DD-PBE0 on HSE06 geometries run on c-elemental silicon, substitutional Re atom (ReSi), charge +1, spin 1, about Td symmetry, nucleus: Si with 4 Si at 2.35 to 2.37 Å, 3.88 Å from the atom with the most spin, mean of 12 alike finished: Voronoi spin population of the atom = 0.026 electrons
DFT-HSE06 run on 4H-carborundum, vacancy–vacancy defect pair (VC–VC), 4H polytype, charge -1, spin 1/2, on the quasi-cubic site of C and the quasi-cubic site of C, about C1 symmetry, nucleus: Si with 3 C at 1.87 to 1.93 Å, 3.12 Å from the atom with the most spin finished: Voronoi spin population of the atom = 0.110 electrons, PAW-sphere s spin population of the atom = 0.012 electrons, p-projected spin magnetization within the atom's PAW sphere = 0.026 electrons, integrated d spin density inside the atomic PAW sphere = 0.009 electrons